Simulation summary

compound, space group, method, K0 [GPa], observed
BaMg4GeSi2, P4/mmm, DFT (PBEsol), 53, -
Na2Sn2O5, C2/m, DFT (PBEsol), 46, -
Ti2Nb4C3, P-3m1, PET-OMAD-S (machine-learned potential), 170, -
Sc2GaN3, Immm, DFT (PBEsol), 213, -
MgZn2CdS2Se2, Pm, DFT (PBEsol), 62, -
AuAsTe, Cm, rVV10, 40, -
CaRhO6I, P312, MACE-MPA-0+D3(BJ) (machine-learned potential), 92, -
Li2InGaS3Se, P1, DFT (PBEsol), 41, -
Ba4Mg2PtAuSn4, Imm2, PET-OMat-S (machine-learned potential), 34, -
BeZn4Se5, I-4m2, DFT (PBEsol), 68, -
CdHg2Zn3Te6, P3m1, DFT (PBEsol), 45, -
V2Ni2GeSi, P4mm, MACE-MPA-0 (machine-learned potential), 178, -
LaRh2Si2N, I4/mmm, HISS, 192, -
Ti4Pt4Sn3Si, P-43m, DFT (PBEsol), 158, -
cadmoselite (cadmium(II) selenide), -, r2SCAN meta-GGA, 52, bulk modulus = 53 GPa
ScAl2N3, I-4m2, WC, 177, -
Ti3AlCN, P-3m1, PET-OMAD-S (machine-learned potential), 159, "Ti3AlCN (MAX 312, P63/mmc): bulk modulus = 219 GPa (anvil cell compression)"
NaLiBe2As2, P-3m1, PET-OMat-S (machine-learned potential), 45, -
Hf4Si2CN, P-3m1, DFT (PBEsol), 182, -
Sr2CaAl, P4mm, vdW-DF, 22, -
AgBiF4, P4/mmm, DFT-LDA, 96, -
Si4GeSn3, Cmm2, DFT (PBEsol), 65, -
Au2SbCuIn2, P-4m2, SevenNet-l3i5 (machine-learned potential), 69, -
Ga3Al2P4N, R3m, MACE-MPA-0 (machine-learned potential), 88, -